Simulation summary

1. H-terminated Si(100)-(2×1) (one H per dimer atom), ordered monolayer of the alkene C12H7F17 (Si-H* + R-CH=CH2 → Si-CH2CH2R*, R = 1H,1H,2H,2H-perfluorodecyl), 2-molecule cell, 3.38 molecules/nm²: BEEF-vdW on rev-vdW-DF2 geometries (remark: not checked against measurements) grafting energy per molecule from the vapour onto the ungrafted surface (favourable when negative) -2.15 eV
2. clean (100) facet of TiN, ordered monolayer of the thiol C10H5F17S (R-SH → RS* + ½ H2, R = 1H,1H,2H,2H-perfluorodecyl), 2-molecule cell, 3.74 molecules/nm²: optB88-vdW on rev-vdW-DF2 geometries (remark: not checked against measurements) grafting energy per molecule from the vapour onto the ungrafted surface (favourable when negative) -2.34 eV
3. adsorbate-free α-Al2O3(0001), ordered monolayer of the carboxylic acid C19H38O2 (R-COOH → RCOO* + H*, R = octadecyl, H* on a surface anion), 2-molecule cell, 3.41 molecules/nm²: optB88-vdW on rev-vdW-DF2 geometries (remark: not checked against measurements) grafting energy per molecule from the vapour onto the ungrafted surface (favourable when negative) -4.51 eV
4. clean tungsten (110) surface, ordered monolayer of the sulfonic acid C4H10O3S (R-SO3H → RSO3* + ½ H2, R = butyl), 1-molecule cell, 3.54 molecules/nm²: BEEF-vdW on rev-vdW-DF2 geometries (remark: not checked against measurements) grafting energy per molecule from the vapour onto the ungrafted surface (favourable when negative) -2.21 eV, substrate work function before coating 5.06 eV
5. clean ruthenium (0001) surface, ordered monolayer of the carboxylic acid C13H26O2 (R-COOH → RCOO* + ½ H2, R = dodecyl), 2-molecule cell, 4.54 molecules/nm²: rev-vdW-DF2 (remark: not checked against measurements) grafting energy per molecule from the vapour onto the ungrafted surface (favourable when negative) -2.33 eV, SAM formation energy per area vs the unfunctionalized surface and gas-phase precursor (favorable when negative) -10.6 eV/nm², substrate work function before coating 5.34 eV
6. clean cobalt (0001) surface, ordered monolayer of the phosphonic acid C12H27O3P (R-PO(OH)2 → RPO3* + H2, R = dodecyl), 1-molecule cell, 4.76 molecules/nm²: rev-vdW-DF2 (remark: not checked against measurements) grafting energy per molecule from the vapour onto the ungrafted surface (favourable when negative) -2.34 eV, SAM formation energy per area vs the unfunctionalized surface and gas-phase precursor (favorable when negative) -11.1 eV/nm², substrate work function before coating 5.22 eV
7. bare monoclinic WO3(001), ordered monolayer of the thiol C11H24OS (R-SH → RS* + H*, R = 11-hydroxyundecyl, H* on a surface anion), 1.84 molecules per nm², 1 per cell: optB88-vdW on rev-vdW-DF2 geometries (remark: not checked against measurements; protons moved, so the layer isn't quite the equation's product) grafting energy per molecule from the vapour onto the ungrafted surface (favourable when negative) -2.16 eV
8. β-Si3N4(0001) surface with 6.0 OH/nm² and 6.0 NH/nm², ordered monolayer of the silanetriol C12H12O3Si (O-H* + R-Si(OH)3 → O-Si(OH)2R* + H2O, R = biphenyl-4-yl), 1-molecule cell, 2 molecules/nm²: optB88-vdW on rev-vdW-DF2 geometries (remark: not checked against measurements; the silanes aren't cross-linked) grafting energy per molecule from the vapour onto the ungrafted surface (favourable when negative) -1.62 eV
9. clean copper (111) surface, ordered monolayer of the phosphonic acid C11H26NO3P (R-PO(OH)2 → RPO3H* + ½ H2, R = 11-aminoundecyl), 2-molecule cell, 5.21 molecules/nm²: r²SCAN+rVV10 on rev-vdW-DF2 geometries (remark: not checked against measurements) grafting energy per molecule from the vapour onto the ungrafted surface (favourable when negative) -2.59 eV, substrate work function before coating 4.95 eV
10. clean (10-10) facet of AlN, ordered monolayer of the thiol C12H26S (R-SH → RS* + H*, R = dodecyl, H* on a surface anion), 2-molecule cell, 4.32 molecules/nm²: rev-vdW-DF2 (remark: not checked against measurements) grafting energy per molecule from the vapour onto the ungrafted surface (favourable when negative) -3.90 eV, SAM formation energy per area vs the unfunctionalized surface and gas-phase precursor (favorable when negative) -16.8 eV/nm²
11. clean anatase TiO2(101) surface, ordered monolayer of the carboxylic acid C3H6O2 (R-COOH → RCOO* + H*, R = ethyl, H* on a surface anion), 2-molecule cell, 3.45 molecules/nm²: rev-vdW-DF2 (remark: not checked against measurements) grafting energy per molecule from the vapour onto the ungrafted surface (favourable when negative) -1.41 eV, SAM formation energy per area vs the unfunctionalized surface and gas-phase precursor (favorable when negative) -4.8 eV/nm²
12. bare monoclinic HfO2(-111), ordered monolayer of the sulfonic acid C8H18O3S (R-SO3H → RSO3* + H*, R = octyl, H* on a surface anion), 2.29 molecules per nm², 1 per cell: optB88-vdW on rev-vdW-DF2 geometries (remark: not checked against measurements) grafting energy per molecule from the vapour onto the ungrafted surface (favourable when negative) -4.10 eV